DFT results

Compound; Symmetry; Theory; Remark; Energy of formation [eV/atom]; observed
CuPS2; Amm2; PET-OMAD-S (machine-learned potential); -; 0.1; -
D03 AlCu3; -; SevenNet-l3i5 (machine-learned potential); -; -0.2; AlCu3 (phase not stated): formation enthalpy = -16.8 kcal/mol, or -0.182 eV/atom (298 K)
AlAs3GaIn; Imm2; PET-OMAD-S (machine-learned potential); -; -0.3; -
indium vanadate; Cmmm; DFT (PBE); -; -1.8; -
KNa2Fe2F7; I4/mmm; PBE+U; -; -2.8; -
ordered GaP0.75As0.25; Cm; PET-OMat-S (machine-learned potential); -; -0.4; -
lanthanum scandate; P3m1; DFT-LDA; doubtful: it includes the strain energy of another functional's geometry; -3.6; -
HfZr2N3; P-3m1; r2SCAN meta-GGA; doubtful: it includes the strain energy of another functional's geometry; -2.0; -
ordered Ba0.5Sr0.5HfO3; P4/mmm; DFT-LDA; doubtful: it includes the strain energy of another functional's geometry; -3.7; -
Hf2MoSi4V; Pmmm; PW91; doubtful: it includes the strain energy of another functional's geometry; -0.2; -
CoFe2Ni2; I4mm; revTPSS; doubtful: it includes the strain energy of another functional's geometry; 0.0; -
Ba2O6SbSc; P4/mmm; r2SCAN meta-GGA; -; -2.9; -